First-principles data

Formula & Case & Functional & Remark & TS energy relative to separated reactants [eV] & Activation energy from the adsorbed state [eV] & Reaction energy from the separated reactants to the adsorbed products [eV] & Reaction energy from the separated reactants to the separated products [eV] \\
\hline
amorphous SiO2 with 4.1 OH per nm² & reaction O-H* + MoO2Cl2 → O-MoO2Cl* + HCl at a full inhibitor layer of pivalic acid (bound by tBuCOOH + OH* → C5H9O2* + H2O; 2.8 per nm²), less one molecule per cell,, 1.45 nm² cell & rev-vdW-DF2//r²SCAN+rVV10 & not checked against measurements; one patch of a glass that a learned potential made; the slab has a lower form & 0.25 & 0.71 & -0.01 & 0.02 \\